Calculated properties

Hf3Sn3N8 [R-3m] by MACE-MPA-0 (machine-learned potential) => lowest ω$_{opt}$(Γ) (< 0 if imaginary) 42.53 cm-1
In$_3$AsSb$_2$ [Imm2] by PBE => lowest ω$_{opt}$(Γ) (< 0 if imaginary) 41.27 cm-1
MgGeN$_2$ [P3m1], at 12 GPa by PBEsol => lowest ω$_{opt}$(Γ) (< 0 if imaginary) 145.6 cm-1
half-Heusler ScNiBi, -1.6% biaxial strain in the (001) plane by SevenNet-0 (machine-learned potential) => lowest ω$_{opt}$(Γ) (< 0 if imaginary) 136.0 cm-1
Na$_2$MoO$_4$ [Fd$\bar{3}$m] by PBEsol => lowest ω$_{opt}$(Γ) (< 0 if imaginary) 113.2 cm-1, average high-frequency dielectric constant 2.940, isotropically averaged refractive index n(λ → ∞) 1.715, birefringence n$_∥$ − n$_⊥$ relative to the optic axis 0.000; vs experiment: refractive index = 1.714
Pb$_2$ScTaO$_6$ [Pmm2] by MACE-MPA-0 (machine-learned potential) => lowest ω$_{opt}$(Γ) (< 0 if imaginary) -75.14 cm-1
ordered Mg$_{0.5}$Cd$_{0.5}$Cl$_2$, freestanding sheet, +4% uniaxial strain in its plane, at right angles to a shortest lattice vector, other dimensions held by PET-OMAD-S+D3(BJ) (machine-learned potential) => lowest ω$_{opt}$(Γ) (< 0 if imaginary) 66.72 cm-1
ordered Al$_{0.2}$Sc$_{0.8}$N [R$\bar{3}$m] by PBE => lowest ω$_{opt}$(Γ) (< 0 if imaginary) 121.3 cm-1
FeCo7 [Fmmm] by MACE-MPA-0 (machine-learned potential) => lowest ω$_{opt}$(Γ) (< 0 if imaginary) 125.5 cm-1
Au$_2$CuInBi [P3m1] by PET-OMAD-S (machine-learned potential) => lowest ω$_{opt}$(Γ) (< 0 if imaginary) 47.76 cm-1
GaAlNP [P3m1], -1% biaxial strain in the (0001) plane by LDA => lowest ω$_{opt}$(Γ) (< 0 if imaginary) 119.1 cm-1
SrC$_2$ [I4/mmm], on the lattice of CaC2 by PBE => lowest ω$_{opt}$(Γ) (< 0 if imaginary) 238.1 cm-1, average high-frequency dielectric constant 4.059